* tetragonal CuMg4Pt (I422, tetragonal): r2SCAN magnetic moment 0.00 μ_B/atom
* orthorhombic Ir2Sb4SnTe (Pnnm, orthorhombic): r2SCAN magnetic moment 0.00 μ_B/atom
* monoclinic CsPbSb (C2/m, monoclinic): r2SCAN magnetic moment 0.00 μ_B/atom
* hexagonal La3Si8Y (P6/mmm, hexagonal): r2SCAN magnetic moment 0.00 μ_B/atom
* monoclinic Li5S5U (C2/m, monoclinic): r2SCAN magnetic moment 0.00 μ_B/atom
* CaNiBN (P4/nmm): r2SCAN magnetic moment 0.00 μ_B/atom
* hexagonal InPtRb3 (P-6m2, hexagonal): r2SCAN magnetic moment 0.07 μ_B/atom
* pyrochlore gadolinium zirconate: r2SCAN magnetic moment 0.00 μ_B/atom
* hexagonal Bi2Pd3 (P-6m2, hexagonal): LDA magnetic moment 0.00 μ_B/atom
* cubic InMgNbRu (F-43m, cubic): r²SCAN+rVV10 magnetic moment 0.00 μ_B/atom
* orthorhombic Cu3Sb3Sc2 (Imm2, orthorhombic): r2SCAN magnetic moment 0.00 μ_B/atom
* Ca2AuP (Fm-3m): r2SCAN magnetic moment 0.00 μ_B/atom